{"compound": "zinc-blende GaAs", "space_group": "F-43m", "system": "B on Ga's site next to interstitial H, charge 0, spin 1/2, about C3v symmetry, nucleus: Ga with 4 As at 2.45 Å, 6.59 Å from the atom with the most spin, mean of 3 alike", "method": "HSE06", "remark": "the isotropic part lacks core polarization", "isotropic ⁶⁹Ga hyperfine coupling a [MHz]": 24.8, "axial ⁶⁹Ga hyperfine coupling b (A∥ = a + 2b) [MHz]": 1.14}